We ran r2SCAN meta-GGA on spinel CdAl2O4 (Fd-3m) and found that its r2SCAN electron-phonon coupling constant λ at a doping of 0.05 electrons per atom is 0.235, its α²F-weighted log-average phonon energy from r2SCAN with 0.05 excess electrons per atom is 36.6 meV, its anisotropic Tc at a doping of 0.05 electrons per atom (r2SCAN) is 0.0 K and its Tc at 0.05 e/atom electron doping (r2SCAN) is 0.0 K.

When RuGa2 (Fddd) is calculated with phonons at Γ and the response to a field (r²SCAN+rVV10), the AMSET input static dielectric constant ε0 is 59.9 and the effective polar-optical-phonon (POP) energy is 29 meV.

We ran G₀W₀@r²SCAN, before the exciton on Ba2Sc2O5 (Pbam) and found that its computed G₀W₀ quasiparticle gap (excitonic effects neglected) is 4.59 eV.

When YTaGe (P4/nmm) is calculated with r2SCAN meta-GGA, the V/N is 21.1 Å^3/atom.